Task: estimate the DFT (r2SCAN) result for CNNbW (P3m1) (under 3 GPa pressure).
Answer: volume per atom 10.7 Å³/atom

Q: What does DFT (r2SCAN) give for Al₄InNSb₄ (I4̄) (under 1 GPa pressure)?
A: The volume per atom is 24.5 Å³/atom.

Q: What does DFT (LDA) give for ordered Cs₀.₅Rb₀.₅O (C222₁) (C2-ordered, unlike-pair fraction 75%)?
A: The volume per atom is 21.8 Å³/atom.

Q: What does PET-OMat-S (machine-learned potential) give for the Mn-Fe-Pt-Ni compound MnFePt₂Ni₄ (Pmm2)?
A: The volume per atom is 12.5 Å³/atom.